Simulation summary

AcSCl (space group F-43m) was studied in DFT (PBEsol), where its ε_∞ (isotropic average) equals 4.873, its directionally averaged long-wavelength refractive index equals 2.208 and its Δn (n_e − n_o) equals 0.000.

SrIrGe3 (space group I4mm) was studied in DFT-LDA, where its formation energy from the elements equals -0.6 eV per atom.

Within mTASK, NaZnP (space group P6_3/mmc) is found to have a theoretical band-gap energy of 2.6 eV.

A15 Nb3Au was studied in r2SCAN meta-GGA, where its B_0 equals 194 GPa.

Zr2PdAl3 (space group R-3m) was studied in PET-OMat-S (machine-learned potential) (remark: without LO-TO splitting), where its highest Γ-point phonon frequency equals 440 cm⁻¹.

Pb4Ge3Sn (space group P3m1) was studied in DFT-LDA, where its elastic constant C33 equals 80.83 GPa, its elastic constant C44 equals 17.83 GPa, its Poisson's ratio (Hill) equals 0.314, its longitudinal sound velocity v_l (polycrystalline) equals 2.947 km s⁻¹, its polycrystalline transverse sound velocity equals 1.534 km s⁻¹ and its Debye temperature derived from elastic moduli equals 163.2 K.

Within PET-MAD-S 1.6 (machine-learned potential), GaAl4P5 (space group I-4) is found to have a B_0 of 80 GPa.

MgScHf (space group I4mm) was studied in DFT (PBEsol), where its B_0 equals 64 GPa.